* SiO2(101) (α-cristobalite, single SiOH: 4.9 nm⁻²), surface O atom (bonded to Si, and to Mo of the adsorbate; 0.2 Å above the adsorbate-free surface's top heavy atom) beside the adsorbed product of the step O-H* + Mo(NtBu)2(NMe2)2 → O-Mo(NtBu)(NHtBu)(NMe2)2*, coverage 0.61 per nm²: r2SCAN+rVV10 (remark: the product may have lower forms) O–Si bond length 1.58 Å, d(O–Mo_ads) 2.05 Å